Simulation summary

DD-PBE0 on HSE06 geometries run on quartz (silicon dioxide) [P3₂21], Cu at an interstitial site next to Ga substituting for Si, charge +1, spin 1/2, about C1 symmetry, nucleus: Cu with 4 O at 1.85 to 2.37 Å, part of the defect and with the most spin (remark: not checked against measurements) finished: e²Qq/h for ⁶³Cu = 85.9 MHz
PBEsol on HSE06 geometries run on monoclinic hafnium dioxide [P2₁/c], Cu at an interstitial site next to Lu substituting for Hf, charge +1, spin 1/2, about C1 symmetry, nucleus: Cu with 4 O at 1.90 to 1.92 Å and 2 Hf at 2.55 Å, part of the defect and with the most spin (remark: not checked against measurements) finished: e²Qq/h for ⁶³Cu = -11.6 MHz